Computed values

With PBEsol on HSE06 geometries, we obtain for a platinum substitutional on gallium (PtGa) in zinc-blende GaAs (charge 0, spin 3/2, about Td symmetry, nucleus: Ga with 4 As at 2.45 to 2.46 Å, 3.99 Å from the atom with the most spin, mean of 12 alike) (remark: the ground state is unsure) a ∫(ρ↑ − ρ↓) dV over the atom's Voronoi cell of 0.029 electrons.
With r2SCAN+rVV10 on rescaled r2SCAN geometries, we obtain for O trapped at a vacancy of Si in TaSi2 (P6222) (remark: not checked against measurements) a log₁₀ c_v for 50% O trapping at 100 °C (c_v in vacancies per host atom) of -23.7, a log₁₀ c_v for 50% O trapping at 400 °C (c_v in vacancies per host atom) of -13.3 and a log₁₀ c_v for 50% O trapping at 800 °C (c_v in vacancies per host atom) of -8.5.
Calculations on the band of the antisymmetric Si-N stretch of N bonded to Hf and two Si (one mode per cell) at the reacting site before the step N-HfCl2(NH2)* + NH3 → N-HfCl(NH2)2* + HCl (earlier: HfCl4 binds at N-H and loses Cl as HCl, then NH3 replaces the grafted group's Cl with NH2, releasing HCl) on NH₂/NH-terminated β-Si₃N₄(0001) (6.0 NH₂ nm⁻², 6.0 NH nm⁻²) (1.5 nm² supercell) with rev-vdW-DF2 (remark: not checked against measurements) yield a surface-normal component of the infrared intensity per cell of 43 km/mol.
Calculations on interstitial F in a non-crystalline In-Ga-Zn mixed oxide (In:Ga:Zn = 1:4:1 by moles of metal) (per-site values, averaged) with r²SCAN (remark: a learned potential made the glass; not checked against measurements; a lower hop is often missed; one hop doesn't show how mobile it is) yield a lowest single-hop migration barrier of F, charge -1 of 1.10 eV.
With r2SCAN+rVV10, we obtain for α-In₂Se₃-type monolayer Al₂S₂Se (S-Al-S-Al-Se, bottom to top) (AbCaB (6-fold/6-fold, centred middle anion) vs. polar phase with 4-fold metal at bottom, variable cell) (remark: not checked against measurements) a total energy referenced to the polar state of 303.89 meV per 5-atom cell.
With r²SCAN, we obtain for a lithium substitutional on aluminum (Li_Al) in vanadium aluminum carbide V₂AlC (No. 194) (remark: not checked against measurements) a Li impurity formation energy, referenced to bulk Li and bulk Al of 1.39 eV.
Calculations on the reaction O-H* + O-ZrBr3* → (O)2ZrBr2* + HBr (later ligand exchange; following O-H* + ZrBr4 → O-ZrBr3* + HBr; the grafted Zr is bonded to two O and one OH of the surface) on hydroxylated monoclinic ZrO2(-111), with 4.5 bridging OH per nm² (1.33 nm² cell) with r2SCAN+rVV10 (remark: this method missed its lab check on barriers; may be largely strain; the saddle may be that of another motion) yield an energy barrier measured from an intermediate of 2.06 eV, a ΔE‡_rev (referenced to an intermediate) of 1.58 eV and an effective energy barrier including the desorption step (largest climb from any state to any later state) of 2.47 eV.
With r2SCAN+rVV10, we obtain for Hf₀.₅Zr₀.₅O₂:(Y,Cl) in the polar Pca2₁ phase, 6.25% cation-site Y and 3.12% anion-site Cl (fully relaxed Hf₁₅Zr₁₅Y₂O₆₂Cl₂ supercell, one special quasi-random structure) a mean q_B(Y) of 2.26 e, a mean q_B(Hf) of 2.72 e, a mean q_B(Zr) of 2.68 e, a mean q_B(O) of -1.36 e and a mean q_B(Cl) of -0.69 e.